* LaNbRu (P4/nmm): r²SCAN E_form -0.2 eV per atom
* CrRb2Cl3F (Immm, #71): r2SCAN+U+rVV10 E_form -2.2 eV per atom
* AgPd2Ba2 (Immm, #71): r²SCAN E_form -0.5 eV per atom
* La2ZrFe9 (R-3m): r²SCAN E_form 0.1 eV per atom